Calculated properties

1. (213)-oriented tetragonal BaNd2ZnO5 surface (I4/mcm): r²SCAN+rVV10 E_surf 1.39 J/m2
2. monoclinic BaAs2O6 (C2/c): r2SCAN mass per unit volume 4.95 g/cm^3, energy relative to competing phases 14 meV atom⁻¹, E_coh 4.63 eV/atom
3. RuSi15B8P8 (C2): r2SCAN volume 15.2 Å^3/atom
4. orthorhombic Li4MgAl (Immm): r²SCAN+rVV10 incompressibility 28 GPa